First-principles data

Crystal & Symmetry & Theory & Remark & Energy of mixing from Rb4Br3I and Cs4Br3I in the Cmmm structure [meV/atom] \\
\hline
CsRb3Br3I & Amm2 & WC & doubtful: it includes the strain energy of another functional's geometry & 4.846 \\
Cs2Rb2Br3I & Cmmm, no. 65 & AM05 & - & 4.676 \\